Simulation summary

Crystal; Space group; System; Functional; Remark; Computed E_gap [eV]
Mg7Sn; #225; (001)-plane biaxial strain: +1%; DFT-HSE06; -; 0.00
Ra2LaOsO6; #225; ε_biax = +3% in the (001) plane, all other strains zero; DFT-HSE06; -; 1.93
VCoGe2; P4/nmm; +1% biaxial strain in the (001) plane; DFT-HSE06; -; 0.00
Nb3Mn; P4/nmm; -; HSE12; not the ground state; 0.00